Formula & System & Functional & Remark & Average metal–oxygen bond distance for O bonded to 3 cations at the positively poled surface [Å] & Mean net Bader charge of O coordinated to 3 metal atoms at the positive polar face [e] \\
\hline
freestanding (001)-oriented HfO$_{2}$ thin film 6 cation layers thick, cut from the ferroelectric orthorhombic Pca2_1 phase & c as the polar axis, each termination takes up 3 H$_{2}$O per cell of area 26 Å², terminations named for their as-cleaved polarity & r²SCAN+rVV10 & not checked against measurements; the film left that phase as it relaxed, and what it became depends on the search & 2.07 & -1.29 \\